formula	case	functional	remark	EB of occupied level 1 (numbered from the HOMO, degenerate levels grouped) [eV]	EB of occupied level 2 (numbered from the HOMO, degenerate levels grouped) [eV]	EB of occupied level 3 (numbered from the HOMO, degenerate levels grouped) [eV]	EB of occupied level 4 (numbered from the HOMO, degenerate levels grouped) [eV]	EB of occupied level 5 (numbered from the HOMO, degenerate levels grouped) [eV]	EB of occupied level 6 (numbered from the HOMO, degenerate levels grouped) [eV]
gaseous V(NMe2)3	name: tris(dimethylamido)vanadium	G0W0@ωB97X-D3(BJ)//ωB97X-D3(BJ)	not checked against measurements	7.2	7.5	7.5	7.8	7.9	8.1
gaseous WClBr	name: bromochlorotungsten	G0W0@ωB97X-D3(BJ)//ωB97X-D3(BJ)	not checked against measurements; a ground state's spin is unsure	8.1	9.2	9.4	11.1	11.5	12.0
gaseous SiF4(py)	name: tetrafluoro(pyridine)silicon	G0W0@ωB97X-D3(BJ)//ωB97X-D3(BJ)	-	10.7	11.6	12.2	14.0	14.2	14.6
gaseous Mo(PF3)4	name: tetrakis(trifluorophosphine)molybdenum	G0W0@ωB97X-D3(BJ)//ωB97X-D3(BJ)	not checked against measurements	8.9	12.3	12.8	13.1	14.2	15.6
gaseous MoO2Cl2	name: dichlorodioxomolybdenum	G0W0@ωB97X-D3(BJ)//ωB97X-D3(BJ)	not checked against measurements	12.3	12.4	12.8	13.3	14.0	14.7
gaseous SnCl2(OEt)	name: dichloro(ethoxo)tin	G0W0@ωB97X-D3(BJ)//ωB97X-D3(BJ)	not checked against measurements	9.4	10.7	11.0	11.1	11.6	11.8
gaseous FeMe	name: methyliron	G0W0@ωB97X-D3(BJ)//ωB97X-D3(BJ)	not checked against measurements	6.6	7.5	8.5	9.8	9.8	10.7
gaseous BMe(NMe2)2	name: bis(dimethylamino)(methyl)borane	G0W0@ωB97X-D3(BJ)//ωB97X-D3(BJ)	-	8.0	9.5	11.5	12.4	12.8	13.2
gaseous HCOOMe	name: methyl formate	G0W0@ωB97X-D3(BJ)//ωB97X-D3(BJ)	-	11.3	11.8	13.5	14.5	15.3	16.7
gaseous Zn(iBu)	name: isobutylzinc	G0W0@ωB97X-D3(BJ)//ωB97X-D3(BJ)	not checked against measurements	7.0	9.5	10.5	11.8	12.3	13.0
gaseous B(OEt)	name: ethoxoboron	G0W0@ωB97X-D3(BJ)//ωB97X-D3(BJ)	-	9.2	13.0	13.1	14.7	14.7	16.4
gaseous C2F	name: fluoroethynyl radical	G0W0@ωB97X-D3(BJ)//ωB97X-D3(BJ)	not checked against measurements	11.5	11.9	12.3	12.7	19.1	19.5